First-principles data

LaScTa2O8 in Cm, monoclinic, +1% biaxial strain in the (001) plane by PBEsol → energy difference ΔE with respect to the unstrained lattice 1.815 meV atom⁻¹, average of the two in-plane principal stresses (tension taken as positive) 2.370 GPa
orthorhombic ordered Sr$_{0.5}$Ca$_{0.5}$TiO$_{3}$ in Cmcm, orthorhombic, (001) biaxial strain, ε = +1% by CHGNet 0.3.0+D3(BJ) (machine-learned potential) → energy difference ΔE with respect to the unstrained lattice 1.964 meV atom⁻¹, average of the two in-plane principal stresses (tension taken as positive) 2.668 GPa
orthorhombic In$_{2}$GaSb$_{2}$Bi in Imm2, orthorhombic, -4.5% strain applied along the [001] axis by PBEsol (remark: doubtful) → energy difference ΔE with respect to the unstrained lattice 7.178 meV atom⁻¹
δ-titanium(II) hydride in Fm$\bar{3}$m, cubic, (110) biaxial strain, ε = -2.25% by PET-OMat-S (machine-learned potential) → energy difference ΔE with respect to the unstrained lattice 1.738 meV atom⁻¹, average of the two in-plane principal stresses (tension taken as positive) -2.127 GPa
monoclinic In$_{2}$GaSb$_{3}$ in Pm, monoclinic, +3% strain applied along the [001] axis by PBE → energy difference ΔE with respect to the unstrained lattice 6.352 meV atom⁻¹, uniaxial tensile stress (negative in compression) 2.001 GPa
tetragonal NbNO in I4$_{1}$md, tetragonal, -1% strain applied along the [110] axis by PBEsol → energy difference ΔE with respect to the unstrained lattice 0.728 meV atom⁻¹, uniaxial tensile stress (negative in compression) -1.728 GPa
orthorhombic ordered Ba$_{0.5}$Sr$_{0.5}$ZrO$_{3}$ in Pmm2, orthorhombic, +1.5% strain applied along the [001] axis by PBEsol → energy difference ΔE with respect to the unstrained lattice 1.903 meV atom⁻¹, uniaxial tensile stress (negative in compression) 2.681 GPa
K2NiF4-type Ba$_{2}$ZrO$_{4}$, -3% strain applied along the [110] axis by PET-OMAD-S+D3(BJ) (machine-learned potential) → energy difference ΔE with respect to the unstrained lattice 7.798 meV atom⁻¹, uniaxial tensile stress (negative in compression) -5.199 GPa